First-principles data

hexagonal Hf4InN3 [P63/mmc], substitutional P impurity at the N site (site 2 of 2), substitution level 1/18
functional: DFT-r2SCAN
unit cell dimension a: 3.235 Å
c: 25.42 Å
average bond length at the dopant site (6 nearest neighbors): 2.401 Å
change in average atomic volume: 1.884 %

orthorhombic BiGaO3 [Pmc21], substitutional Mg impurity at the Bi site, substitution level 1/6
functional: DFT-r2SCAN
unit cell dimension a: 3.466 Å
cell parameter along the b axis: 5.883 Å
c: 6.502 Å
average bond length at the dopant site (6 nearest neighbors): 2.193 Å
change in average atomic volume: 3.085 %

rhombohedral Gd3InO6 [R-3], substitutional Tl impurity at the In site (site 2 of 2), substitution level 1/4
functional: DFT-PBEsol
unit cell dimension a: 9.646 Å
c: 11.13 Å
average bond length at the dopant site (6 nearest neighbors): 2.290 Å
change in average atomic volume: 0.813 %

tetragonal ZnInAlTe4 [I-4], substitutional Zr impurity at the In site, substitution level 1/5
functional: DFT-r2SCAN
unit cell dimension a: 6.240 Å
c: 11.90 Å
average bond length at the dopant site (4 nearest neighbors): 2.815 Å
change in average atomic volume: 0.621 %